NbZnCd₂In₃ (C2/m) was studied in MACE-MPA-0 (machine-learned potential), where its lowest q = 0 optical phonon frequency ν_opt (minus sign if imaginary) equals 26.52 cm⁻¹.